First-principles data

- a-InGaZnO (In:Ga:Zn = 3:1:2), O atom (bonded to 2 In and 1 Ga at 1.81 to 2.14 Å), pristine, quenched model 1: r2SCAN (remark: such values missed their lab check; a learned potential made the glass) ¹⁷O quadrupole coupling C_Q (eQV_zz/h) 4.83 MHz, electric-field-gradient (EFG) asymmetry η 0.77
- low-density amorphous InGaZnO₄ (5.53 g/cm³), O atom (bonded to 2 In, 1 Ga and 1 Zn; 3.41 Å from the defect) at interstitial H (charge -1; as a hydroxyl; nearest metals Ga at 2.3 Å, Ga at 2.4 Å, Ga at 3.0 Å, Ga at 3.0 Å and Ga at 3.1 Å): HSE06 on r2SCAN geometries (remark: such values missed their lab check; a learned potential made the glass; metals trap two of the electrons, and in HSE06 such forms are almost never as stable as charge +1; includes a lasting rearrangement of the glass) ¹⁷O quadrupole coupling C_Q (eQV_zz/h) -2.85 MHz
- amorphous In-Ga-Zn oxide (In:Ga:Zn = 1:1:2), O atom (bonded to 2 In and 2 Zn at 1.93 to 2.17 Å), defect-free, quenched sample 6: LAK on r2SCAN geometries (remark: such values missed their lab check; a learned potential made the glass) ¹⁷O quadrupole coupling C_Q (eQV_zz/h) -0.93 MHz
- a-InGaZnO (In:Ga:Zn = 2:1:3), O atom (bonded to 1 In and 2 Zn; to 1 In and 3 Zn without the defect; 3.33 Å from the defect) at an O vacancy (charge 0; the missing O was bonded to 1 In and 2 Zn; nearest metals In at 1.2 Å, Zn at 2.3 Å, Zn at 2.4 Å, In at 3.0 Å and Zn at 3.1 Å): r2SCAN (remark: such values missed their lab check; a learned potential made the glass; includes a lasting rearrangement of the glass) ¹⁷O quadrupole coupling C_Q (eQV_zz/h) 3.47 MHz, electric-field-gradient (EFG) asymmetry η 0.64
- a-InGaZnO (In:Ga:Zn = 2:1:2), O atom (bonded to 1 In and 3 Zn; 3.73 Å from the defect) at an O vacancy holding two H (charge +2; as one H on metal and a hydroxyl; the missing O was bonded to 2 In and 2 Zn; nearest metals In at 2.2 Å, In at 2.6 Å, Zn at 2.7 Å, Zn at 3.0 Å and In at 3.8 Å): LAK on r2SCAN geometries (remark: such values missed their lab check; a learned potential made the glass; the structure isn't a minimum in HSE06; the sign means little, as η is near 1) ¹⁷O quadrupole coupling C_Q (eQV_zz/h) 1.72 MHz
- a-InGaZnO (In:Ga:Zn = 1:4:1), O atom (bonded to 1 In and 2 Ga; 2.78 Å from the defect) at an O vacancy holding two H (charge 0; as two H on metals; the missing O was bonded to 1 In and 2 Ga; nearest metals Ga at 2.1 Å, Ga at 2.4 Å, In at 2.5 Å, Ga at 2.9 Å and Ga at 3.3 Å): LAK on r2SCAN geometries (remark: such values missed their lab check; a learned potential made the glass) ¹⁷O quadrupole coupling C_Q (eQV_zz/h) 5.03 MHz
- a-InGaO (In:Ga = 3:1), O atom (bonded to 2 In and 1 Ga; to 3 In and 1 Ga without the defect; 2.48 Å from the defect) at an O vacancy (charge +2; the missing O was bonded to 4 In; nearest metals In at 2.0 Å, In at 2.2 Å, In at 2.3 Å, In at 3.0 Å and Ga at 3.2 Å): HSE06 on r2SCAN geometries (remark: such values missed their lab check; a learned potential made the glass) ¹⁷O quadrupole coupling C_Q (eQV_zz/h) 4.14 MHz
- a-InZnO (In:Zn = 1:1), O atom (bonded to 4 In; 3.03 Å from the defect) at interstitial H (charge -1; as H on metal; nearest metals In at 1.8 Å, Zn at 1.9 Å, In at 2.5 Å, In at 2.8 Å and Zn at 2.8 Å): LAK on r2SCAN geometries (remark: such values missed their lab check; a learned potential made the glass; usually not the lowest form at this charge) ¹⁷O quadrupole coupling C_Q (eQV_zz/h) 2.19 MHz
- a-InGaZnO (In:Ga:Zn = 2:1:1), O atom (bonded to 4 In at 2.07 to 2.29 Å), pristine, quenched model 5: LAK on r2SCAN geometries (remark: such values missed their lab check; a learned potential made the glass; the sign means little, as η is near 1) ¹⁷O quadrupole coupling C_Q (eQV_zz/h) -1.55 MHz
- amorphous-phase Ga₂O₃, O atom (bonded to 4 Ga; 2.41 Å from the defect) at interstitial H (charge +1; as a hydroxyl; nearest metals Ga at 2.3 Å, Ga at 2.4 Å, Ga at 2.5 Å, Ga at 2.7 Å and Ga at 3.1 Å): r2SCAN (remark: such values missed their lab check; a learned potential made the glass; the sign means little, as η is near 1) ¹⁷O quadrupole coupling C_Q (eQV_zz/h) -1.92 MHz, electric-field-gradient (EFG) asymmetry η 0.99
- a-InGaZnO (In:Ga:Zn = 2:2:1), O atom (bonded to 2 Ga and 1 Zn; 2.48 Å from the defect) at interstitial H (charge -1; as a hydroxyl; nearest metals Ga at 2.3 Å, In at 2.4 Å, In at 2.4 Å, Zn at 2.5 Å and Ga at 2.5 Å): LAK on r2SCAN geometries (remark: such values missed their lab check; a learned potential made the glass; it may ionize in a larger cell; metals trap two of the electrons, and in HSE06 such forms are almost never as stable as charge +1) ¹⁷O quadrupole coupling C_Q (eQV_zz/h) 5.17 MHz
- a-InZnO (In:Zn = 2:1), O atom (bonded to 3 In and 1 Zn; 3.30 Å from the defect) at interstitial H (charge -1; as H on metal; nearest metals In at 1.8 Å, In at 2.1 Å, In at 2.7 Å, Zn at 3.1 Å and Zn at 3.4 Å): r2SCAN (remark: such values missed their lab check; a learned potential made the glass; usually not the lowest form at this charge) ¹⁷O quadrupole coupling C_Q (eQV_zz/h) -1.38 MHz, electric-field-gradient (EFG) asymmetry η 0.61
- amorphous In-Ga-Zn oxide (In:Ga:Zn = 1:3:2), O atom (bonded to 2 Ga and 1 Zn; 3.35 Å from the defect) at interstitial H (charge -1; as a hydroxyl; nearest metals Ga at 2.4 Å, Zn at 2.5 Å, Zn at 2.5 Å, Zn at 2.7 Å and Ga at 2.7 Å): HSE06 on r2SCAN geometries (remark: such values missed their lab check; a learned potential made the glass; metals trap two of the electrons, and in HSE06 such forms are almost never as stable as charge +1; includes a lasting rearrangement of the glass) ¹⁷O quadrupole coupling C_Q (eQV_zz/h) 5.47 MHz
- a-InGaO (In:Ga = 1:1), O atom (bonded to 1 In and 2 Ga at 1.84 to 2.08 Å), pristine, quenched model 1: r2SCAN with semicore states (remark: such values missed their lab check; a learned potential made the glass) ¹⁷O quadrupole coupling C_Q (eQV_zz/h) 5.57 MHz
- a-InGaZnO (In:Ga:Zn = 1:3:6), O atom (bonded to 1 Ga and 3 Zn at 1.92 to 2.05 Å), pristine, quenched model 1: LAK on r2SCAN geometries (remark: such values missed their lab check; a learned potential made the glass; the sign means little, as η is near 1) ¹⁷O quadrupole coupling C_Q (eQV_zz/h) 1.73 MHz
- a-InGaZnO (In:Ga:Zn = 10:1:1), O atom (bonded to 4 In; 2.82 Å from the defect) at interstitial H (charge +1; as a hydroxyl; nearest metals Zn at 2.4 Å, In at 2.6 Å, Ga at 2.6 Å, In at 2.7 Å and In at 2.8 Å): r2SCAN (remark: such values missed their lab check; a learned potential made the glass) ¹⁷O quadrupole coupling C_Q (eQV_zz/h) 2.01 MHz, electric-field-gradient (EFG) asymmetry η 0.22
- a-InGaZnO (In:Ga:Zn = 4:2:3), O atom (bonded to 3 In and 1 Zn at 1.95 to 2.25 Å), pristine, quenched model 5: HSE06 on r2SCAN geometries (remark: such values missed their lab check; a learned potential made the glass; the sign means little, as η is near 1) ¹⁷O quadrupole coupling C_Q (eQV_zz/h) 1.47 MHz
- a-GaZnO (Ga:Zn = 1:1), O atom (bonded to 2 Ga and 1 Zn at 1.82 to 2.04 Å), pristine, quenched model 1: LAK on r2SCAN geometries (remark: such values missed their lab check; a learned potential made the glass) ¹⁷O quadrupole coupling C_Q (eQV_zz/h) 5.39 MHz
- amorphous In-Ga oxide (In:Ga = 2:1), O atom (bonded to 2 In and 1 Ga; 3.77 Å from the defect) at interstitial H (charge +1; as a hydroxyl; nearest metals In at 2.5 Å, In at 2.6 Å, Ga at 2.6 Å, In at 2.6 Å and In at 2.7 Å): HSE06 on r2SCAN geometries (remark: such values missed their lab check; a learned potential made the glass) ¹⁷O quadrupole coupling C_Q (eQV_zz/h) 6.69 MHz
- a-InGaZnO (In:Ga:Zn = 4:1:1), O atom (bonded to 3 In and 1 Zn; 2.62 Å from the defect) at an O vacancy (charge 0; the missing O was bonded to 3 In and 1 Zn; nearest metals Zn at 1.9 Å, In at 2.0 Å, In at 2.1 Å, In at 2.3 Å and In at 3.7 Å): HSE06 on r2SCAN geometries (remark: such values missed their lab check; a learned potential made the glass; it may ionize in a larger cell) ¹⁷O quadrupole coupling C_Q (eQV_zz/h) 5.22 MHz
- a-InGaO (In:Ga = 1:5), O atom (bonded to 3 Ga; 2.89 Å from the defect) at an O vacancy holding one H (charge -1; as H on metal; the missing O was bonded to 1 In and 2 Ga; nearest metals Ga at 1.9 Å, In at 2.0 Å, Ga at 2.4 Å, Ga at 3.4 Å and Ga at 3.6 Å): HSE06 on r2SCAN geometries (remark: such values missed their lab check; a learned potential made the glass; metals trap two of the electrons, and in HSE06 such forms are almost never as stable as charge +1) ¹⁷O quadrupole coupling C_Q (eQV_zz/h) 5.38 MHz
- a-GaZnO (Ga:Zn = 5:1), O atom (bonded to 1 Ga and 2 Zn; 3.20 Å from the defect) at interstitial H (charge +1; as a hydroxyl; nearest metals Zn at 2.4 Å, Ga at 2.6 Å, Ga at 2.6 Å, Zn at 2.8 Å and Zn at 2.8 Å): LAK on r2SCAN geometries (remark: such values missed their lab check; a learned potential made the glass) ¹⁷O quadrupole coupling C_Q (eQV_zz/h) 4.93 MHz
- a-GaZnO (Ga:Zn = 2:1), O atom (bonded to 2 Ga and 1 Zn at 1.84 to 1.98 Å), pristine, quenched model 2: HSE06 on r2SCAN geometries (remark: such values missed their lab check; a learned potential made the glass) ¹⁷O quadrupole coupling C_Q (eQV_zz/h) 6.13 MHz
- amorphous-phase In₂O₃, O atom (bonded to 3 In; 3.40 Å from the defect) at an O vacancy holding one H (charge -1; as H on metal; the missing O was bonded to 3 In; nearest metals In at 1.4 Å, In at 1.9 Å, In at 2.3 Å, In at 3.1 Å and In at 3.8 Å): r2SCAN (remark: such values missed their lab check; a learned potential made the glass; metals trap two of the electrons, and in HSE06 such forms are almost never as stable as charge +1) ¹⁷O quadrupole coupling C_Q (eQV_zz/h) 5.53 MHz, electric-field-gradient (EFG) asymmetry η 0.29